Computed values

Intact adsorbed Si(OEt)4 on amorphous SiO2 with 4.1 OH groups/nm² (adsorbed at an areal density of 0.69/nm²) was studied in r2SCAN on r2SCAN+rVV10 geometries (remark: one small patch, and a learned potential made the glass; the surface is metastable, as it has a lower form), where its ΔE_vac relative to the adsorbate-free surface equals -0.52 eV.

Within r2SCAN on r2SCAN+rVV10 geometries, reacted HCl (split into Cl (on Si) and H (on Si)) on bare Si(100), with buckled dimers (p(2×2)) (coverage 0.85 per nm²) (remark: other products may be lower) is found to have a ΔE_vac relative to the adsorbate-free surface of 0.07 eV.

Reacted GaCl3 (split into Cl2Ga (on O) and Cl (on Zn)) on amorphous InGaZnO4 with 6.9 OH groups/nm² (adsorbed at an areal density of 0.86/nm²) was studied in r2SCAN on r2SCAN+rVV10 geometries (remark: one small patch, and a learned potential made the glass; the surface is metastable, as it has a lower form; other products may be lower), where its ΔE_vac relative to the adsorbate-free surface equals 0.82 eV.

Within r2SCAN on r2SCAN+rVV10 geometries, intact adsorbed NH3 on amorphous Al2O3 with 7.2 OH groups/nm² (adsorbed at an areal density of 0.90/nm²) (remark: one small patch, and a learned potential made the glass; the surface is metastable, as it has a lower form) is found to have a ΔE_vac relative to the adsorbate-free surface of -0.71 eV.